DFT results

Q: What does r²SCAN give for Cs2F6GaK in Fm-3m?
A: The cell volume per atom is 18.1 Å³/atom.

Task: estimate the SG4 result for Ag2Cu3 in C2/m (at the lattice parameters of Pd2Cu3).
Answer: electronic DOS in a window of about ±0.2 eV centered on the Fermi energy 0.278 states/eV per atom

Task: estimate the r²SCAN result for Al2In2PAsSb2 in Fmm2.
Answer: formation energy from the elements -0.34 eV/atom

Q: What does PBEsol+SOC give for Br6Cu2Mo in R-3?
A: The magnetic moment per atom is 0.22 μB/atom.

Task: estimate the HSE06 result for MoPt6Zn in P4/mmm.
Answer: C33 340.8 GPa, C44 121.7 GPa, ν_VRH 0.330, longitudinal sound velocity v_l (polycrystalline) 4.568 km s⁻¹, polycrystalline transverse sound velocity 2.299 km s⁻¹ and elastic-constant Debye temperature T_D 312.0 K

Task: estimate the vdW-DF result for AsBGaN in Amm2.
Answer: orientationally averaged effective hole mass (harmonic average) 0.314 m0

Task: estimate the r²SCAN+D3(BJ) result for Cl2PRh in P3m1.
Answer: cell volume per atom 19.7 Å³/atom

Task: estimate the SG4 result for Cl6CsHfRb in F-43m (remark: doubtful).
Answer: orientationally averaged effective hole mass (harmonic average) 1.947 m0